crystal & space group & system & method & remark & total spin magnetic moment of the cell [μB] & highest spin moment of any atom [μB] \\
\hline
MnS & R-3m & Sb substituting for Mn, 1 in 14 & PBEsol+U & - & 4.01 & 4.494 \\
PtSn₂S₅Se & P3m1, trigonal & Rh-on-Pt substitution, substituted fraction x = 1/4 & rev-vdW-DF2 & doubtful: the moment doesn't fit the electron count, so bands are partly filled on this k-mesh & 0.503 & 0.043 \\